Simulation summary

Formula & Symmetry & Case & Method & Remark & Result \\
\hline
gaseous SiF(NCO) & - & name: fluoro(isocyanato)silicon & binary-encounter-Bethe (BEB) theory on Hartree-Fock orbitals with an ωB97M-V threshold & this method missed its lab check & peak total electron-impact ionization cross section 7.51 Å² \\
gaseous WCl5(NEtMe) & - & name: pentachloro(ethylmethylamido)tungsten & binary-encounter-Bethe (BEB) theory on G0W0 levels//ωB97X-D3(BJ) & not checked against measurements & electron-impact ionization rate coefficient (Maxwellian electrons, kT = 2 eV) 7.5e-16 m³/s; electron-impact ionization rate coefficient (Maxwellian electrons, kT = 3 eV) 6.7e-15 m³/s; electron-impact ionization rate coefficient (Maxwellian electrons, kT = 5 eV) 4.6e-14 m³/s; electron-impact ionization rate coefficient (Maxwellian electrons, kT = 10 eV) 2.4e-13 m³/s \\
a free-standing (-111) film of 6 cation layers cut from monoclinic (P21/c) ZrO2 & - & bare, doped with 1 Ce for Zr per 44 Å² cell, dopants in the second cation layer & r²SCAN on r²SCAN+rVV10 geometries & not checked against measurements & solution energy (taking up fluorite CeO2 and giving off monoclinic ZrO2) 0.816 eV per Ce; change on doping in the vacuum-level step (face near the dopants minus far face) -0.02 eV \\
a-InGaZnO (In:Ga:Zn = 2:1:2) & - & O atom (bonded to 1 In, 1 Ga and 1 Zn; 2.96 Å from the defect) at interstitial H (charge +1; as a hydroxyl; nearest metals Ga at 2.4 Å, Zn at 2.4 Å, Ga at 2.9 Å, Zn at 3.0 Å and In at 3.3 Å) & LAK on r²SCAN geometries & such values missed their lab check; a learned potential made the glass & quadrupole coupling C_Q of ¹⁷O 4.76 MHz \\
β-Si$_{3}$N$_{4}$(0001) with surface densities of 6.0 nm⁻² for OH and 6.0 nm⁻² for NH & - & ordered monolayer of the silanetriol C6H3F5O3Si (O-H* + R-Si(OH)3 → O-Si(OH)2R* + H2O, R = pentafluorophenyl), surface density 2 molecules per nm², 1 in each cell & rev-vdW-DF2 & not checked against measurements; the silanes aren't cross-linked; the uncoated surface has a lower, rebuilt form & reaction energy per molecule (from the uncoated surface and the gas, negative if favourable) -0.97 eV; reaction energy per area (from the uncoated surface and the gas, negative if favourable) -1.9 eV/nm² \\
surface obtained by adding 1.4 H atoms per nm² to the bare (100) face of TiN & - & recoil ejection of TiH from the surface, T = 0 K, supercell area 0.71 nm², one trajectory following a 8.95 eV outward normal recoil of the whole TiH species, with its Ti atom 1.75 Å deeper than the topmost atom and 5 Ti–N bonds to the surface & r²SCAN molecular dynamics & - & gain in potential energy (at 8.8 fs) 0.79 eV; gain in potential energy (at 19.3 fs) 2.71 eV; gain in potential energy (at 29.8 fs) 4.72 eV; gain in potential energy (at 43.3 fs) 5.97 eV; gain in potential energy (at 62.8 fs) 7.14 eV; gain in potential energy (at 88.3 fs) 7.81 eV \\
α-cristobalite SiO2(101) with 4.9 single silanols per nm² & - & surface O atom (bonded to Si, and to Al of the adsorbate; 0.4 Å below the adsorbate-free surface's top heavy atom) beside the adsorbed product of the step O-AlH2(NMe3)* + O3 → O-AlH(NMe3)(OOOH)* (earlier: AlH3(NMe3) binds at O-H and loses H as H2), coverage 0.61 per nm² & PBEsol ΔSCF on r²SCAN+rVV10 geometries & its lab check passed, but had no case like this; the product may have lower forms & core-level O 1s binding energy (from the vacuum level of the adsorbate-free surface, calibrated to one measured line) 537.14 eV; core-level O 1s binding-energy shift (relative to the substrate's own line) -0.81 eV \\
SiF$_{3}$-N(SiH$_{3}$)$_{2}$ + H$_{3}$O⁺ acid hydrolysis reaction in water (Si–N cleavage, silicon nitride cluster model) & - & 1 further explicit water, etchant at 1 mol/L, associative path & DLPNO-CCSD(T)/CBS//B3LYP-D4 plus ωB97M-V/SMD solvation & this method missed its lab check; with so few waters the separated reactants lie too high, so the etchant seems too reactive & Gibbs energy of the product complex relative to the separated reactants (25 °C) -13.5 kJ/mol \\
β-Ga2O3 & C2/m & Hf on Ga's site next to Li on Ga's site, in its lowest form at each charge & HSE06 & the supercell may bias an open shell's anisotropy; not checked against measurements & slope of the formation energy with tensile biaxial strain in the (001) plane (charge 0) -155 meV/%; slope of the formation energy with tensile strain under uniaxial stress along [100] (charge 0) -45 meV/% \\
bare Mo(110) slab & - & C atom (bonded to H, 2 C and Ru; one of 3 alike) of intact adsorbed (benzene)(1,3-cyclohexadiene)ruthenium, coverage = 0.89/nm2 & r²SCAN on r²SCAN+rVV10 geometries & partly dissociated, with a bond stretched by over 18% & Bader charge of C (ground state) -0.01 e; range of the initial-state C 1s shifts over the like atoms (highest less lowest) 0.29 eV \\
pentamolybdenum trisilicide (Mo$_{5}$Si$_{3}$) & I4/mcm & W$_{5}$Si$_{3}$-type crystal, [001] shear loading on (010), cell otherwise free to relax & r²SCAN & - & distance between the Mo-Si neighbours that the load stretches most (at 17.5% shear strain) 3.129 Å; distance between the Mo-Si neighbours that the load stretches most (at 21% shear strain) 3.241 Å; distance between the Mo-Si neighbours that the load stretches most (at 24.5% shear strain) 3.352 Å; distance between the Mo-Si neighbours that the load stretches most (at 28% shear strain) 3.460 Å; distance between the Mo-Si neighbours that the load stretches most (at 31.5% shear strain) 3.648 Å \\
surface step Al(CH$_{3}$CH(CH$_{2}$)CH$_{3}$)F* → AlF* + CH$_{3}$CH(CH$_{2}$)CH$_{3}$* on ZrAl$_{3}$(110) (D023 structure, Al-terminated) & - & - & harmonic transition-state theory on r²SCAN+rVV10//rev-vdW-DF2 & the same calculation in rev-vdW-DF2 missed its lab check on barriers & log10 of the forward rate constant in s⁻¹ (200 °C) 6.7; log10 of the forward rate constant in s⁻¹ (300 °C) 7.8; log10 of the forward rate constant in s⁻¹ (400 °C) 8.5; log10 of the backward rate constant in s⁻¹ (300 °C, per site at unit coverages) 11.6 \\
Ge4SeS3 & P-1 & interstitial C, an ordered alloy & DD-RSH-CAM & a lower state may be missing; a charge may not be stable; this method missed its lab check & transition level above valence band (+2/+1) 0.37 eV; transition level below conduction band (+2/+1) 1.20 eV; transition level above valence band (+1/0) 0.44 eV; transition level below conduction band (+1/0) 1.13 eV \\
SiO2 on Si(001) (model 4) & - & O atom (bonded to 2 Si at 1.63 to 1.64 Å with an angle of 130°; 2.0 Å from the defect's centre; 2.4 Å into the amorphous SiO2 from the interface) at a Si dangling bond (backed by three O) with added F (charge 0; 4.0 Å into the amorphous SiO2 from the interface) in a stack & HSE06 ΔSCF & atoms' shifts narrowly missed their lab check; one small model of the interface & core-level O 1s binding-energy shift (relative to the mean line inside the amorphous SiO2 without the defect) -0.12 eV \\
additional O atom in a-ZrB$_{2}$ & - & single model, transition state limiting the easiest long-range path, neighbours B (1.49 Å), Zr (2.08 Å), Zr (2.11 Å), Zr (2.15 Å), ZPE not included & RPBE on rescaled r²SCAN geometries & not checked against measurements; a most stable site has a host atom moved to another place, and a lower one may have been missed; for H in metallic glasses such barriers are mostly above the measured ones; a learned potential made the glass & activation energy of diffusion 2.63 eV \\
tungsten (W) & Pm$\bar{3}$n & A15 crystal, shear plane (001), shear direction [110], cell otherwise free to relax & RPBE & past the first instability in r2SCAN & true shear stress (at 28% shear strain) 19.2 GPa; true shear stress (at 31.5% shear strain) 19.4 GPa; true shear stress (at 35% shear strain) 20.1 GPa; true shear stress (at 38.5% shear strain) 20.9 GPa; true shear stress (at 42% shear strain) 21.3 GPa; true shear stress (at 43.8% shear strain) 21.0 GPa \\
pristine monoclinic ZrO$_{2}$(001) & - & etch step CF4(g) → CF3 (on 1 O and 1 Zr) + F (on 2 Zr) (CF4 breaking its C-F bond), 1.07 nm² surface cell & rev-vdW-DF2//r²SCAN+rVV10 & not checked against measurements; the surface is metastable, as it has a lower form & activation barrier (from the adsorbed state) 1.42 eV; transition-state energy (relative to the separated reactants) 1.20 eV; reverse barrier 4.03 eV; overall barrier (largest rise from any state to a later one) 1.42 eV \\
hydrolysis of the Si-Si bond in Si(SiH$_{3}$)(OH)$_{2}$-SiH$_{3}$ (a cluster model of silicon) in aqueous solution & - & 1 extra explicit H2O, pure water with no added etchant, stepwise via adduct & DLPNO-CCSD(T)/CBS//B3LYP-D4 plus ωB97M-V/SMD solvation & this method missed its lab check & Gibbs energy barrier at 25 °C (largest rise from the reactants or any minimum reached first) 126.3 kJ/mol; log10 of the Eyring rate per bond in s⁻¹ (25 °C, in pure water) -9.3 \\
a-InGaZnO (In:Ga:Zn = 1:2:1) & - & Ga atom (bonded to 6 O; to 5 O without the defect; 3.85 Å from the defect) at interstitial H (charge -1; as H on metal; nearest metals Ga at 1.6 Å, Zn at 2.1 Å, In at 2.8 Å, Zn at 3.0 Å and Zn at 3.2 Å) & r²SCAN & not checked against measurements; a learned potential made the glass; usually not the lowest form at this charge; without the cell's charged background, about 0.2 eV higher per unit of positive charge; with the core hole its sign may differ & initial-state Ga 1s binding-energy shift (relative to its element's mean in the defect-free film) -0.19 eV; initial-state Ga 1s binding-energy shift (relative to the same atom without the defect) -0.27 eV \\
SiMe3Cl adsorbed on bare amorphous HfO2 & - & coverage 0.84 per nm², intact & RPBE-D3//r²SCAN+rVV10 & not checked against measurements; one small patch, and a learned potential made the glass; at best metastable, as a reacted form is lower in r2SCAN+rVV10 & adsorption energy (negative if bound) -0.88 eV \\
HF$_{2}$⁻-induced rupture of the Ge–Ge bond in the model germanium cluster GeH(OH)$_{2}$-GeH$_{3}$ in water with NH$_{4}$⁺ present & - & explicit solvation by 3 extra waters, 1 molar etchant in preassociated form, associative channel & ωB97M-V/SMD//B3LYP-D4 & this method missed its lab check; ωB97M-V's barriers for Ge and SiGe are far above those from measured etch rates & gas-phase electronic part of the Gibbs energy barrier at 25 °C 60.6 kJ/mol; continuum solvation part of the Gibbs energy barrier at 25 °C 12.2 kJ/mol; zero-point part of the Gibbs energy barrier at 25 °C 5.8 kJ/mol; thermal enthalpy part of the Gibbs energy barrier at 25 °C -1.7 kJ/mol; entropic (-TΔS) part of the Gibbs energy barrier at 25 °C 55.8 kJ/mol \\
ruthenium metal (Ru) & P6$_{3}$/mmc & random distribution of V on the Ru sublattice, c = 12.0/100 per lattice site & r²SCAN on PBEsol geometries & - & density of states at the Fermi level 0.81 states/(eV atom) \\
cleavage of the Si–H bond in the silicon cluster model Si(SiH$_{3}$)$_{3}$–H by HF in aqueous solution & - & adduct-free direct alternative to the lowest reaction path identified, at 1 M etchant with 4 more explicit waters & ωB97M-V/C-PCM//B3LYP-D4 & this method missed its lab check & Gibbs energy barrier at 25 °C (largest rise from the reactants or any minimum reached first) 110.9 kJ/mol \\
Sr interstitial in a-AlN & - & charge state +2, averaged over cells & r²SCAN & not checked against measurements; a learned potential made the glass; a lower path may be missing & barrier to migrate 10 Å from its lowest site 4.39 eV \\
interstitial O near the interfaces of the ZrO$_{2}$/SiO$_{2}$ stack on Si(001) & - & 2.4 Å into the amorphous SiO2 from interface 3, the second interface of SiO2 with ZrO2, bonded to 2 Si at charge 0, bonded to 2 Si at charge -2 & HISS & one site in one model; a metastable level in HSE06; the defect moves or rebonds away from this site; not converged with the cell's size; the same calculation in HSE06 missed its lab check & transition level above valence band of Si (0/-1) 0.03 eV \\
ZnO:Ta (P6₃mc) with [Ta] = 5.9×10²⁰ cm⁻³ (1.39% of Zn sites) & - & periodic doping, neutral charge state, lattice vectors held at pristine r2SCAN values, 3m symmetry at the dopant, SOC off & TASK on r²SCAN geometries & not checked against measurements; another form is close in energy, and other methods may prefer it & band velocity relative to the undoped band's (corrected for the array's band folding, at the Fermi surface) 0.90; spectral weight kept by the unfolded band (at the Fermi surface) 80 %; share of the band on Ta (at the Fermi surface) 0.9 %; share of the band on the replaced atom before doping (at the Fermi surface) 0.7 % \\
Hf$_{0.5}$Zr$_{0.5}$O$_{2}$ in the tetragonal P42/nmc phase with 3.12% anion-site N substitution and compensating vacancies on 1.56% of the O sites & - & polar-phase (001) in-plane lattice, ε$_{∥}$ = 0%, this phase in its lowest-energy epitaxial orientation, single quasirandom Hf$_{16}$Zr$_{16}$O$_{61}$N$_{2}$ supercell & r²SCAN & the same calculation in r2SCAN+rVV10 missed its lab check & energy relative to the polar Pca21 film 36.2 meV per formula unit \\
Pca2₁ Hf$_{0.5}$Zr$_{0.5}$O$_{2}$ with 12.5% Gd on cation sites, compensated by vacancies on 3.12% of O sites & - & film orientation (001), +2% biaxial strain, Hf$_{14}$Zr$_{14}$Gd$_{4}$O$_{62}$ simulation cell, one quasi-random structure & HSE06 on r²SCAN+rVV10 geometries & not checked against measurements; 4f levels left out & calculated band gap (counting any defect levels) 5.2 eV \\
intermediate 2 of the F⁻-induced Si-Si bond cleavage of Si(OH)$_{3}$-SiH(SiH$_{3}$)$_{2}$, a cluster model of silicon, in water & - & 3 further explicit waters, etchant at 1 mol/L, associative path; at this point: with the bond broken and a new group on the center & B3LYP-D4/C-PCM & - & Si-Si distance (bond to the leaving group) 4.307 Å; Si-F distance (new bond) 1.614 Å; angle between the new bond and the bond to the leaving group 123 degrees \\
the reaction MoI4(g) + 4 SiH4(g) → MoSi2(s) + 2 SiI2(g) + 8 H2(g) & - & - & ωB97M(2) with measured sublimation enthalpies and rev-vdW-DF2's formation energy of the solid & the same calculation in ωB97M-V missed its lab check & reaction enthalpy at 298 K -1.11 eV \\
[Y(H$_{3}$SiO$_{4}$)(H$_{2}$O)$_{7}$]²⁺ + H$_{3}$SiO$_{4}$⁻ = [Y(H$_{3}$SiO$_{4}$)$_{2}$(H$_{2}$O)$_{6}$]⁺ + H$_{2}$O (aqueous) & - & ligand, in any protonation state: silicate & ωB97M-V/SMD//B3LYP-D4 with 12 explicit outer waters & this method missed its lab check; the method's mean absolute error on like measurements is 2.5 log units & log10 of the binding constant at 25 °C 6.6; standard Gibbs energy of reaction at 25 °C -37.9 kJ/mol \\
cadmium telluride (CdTe) & - & substitutional P impurity at the Te site adjacent to a substitutional Ag impurity at the Cd site, charge -1, C3v symmetry, local vibrational mode: the 2nd highest of 2 & RPBE at r²SCAN's lattice & - & harmonic wavenumber (64-site cell, one k-point) 256 cm-1 \\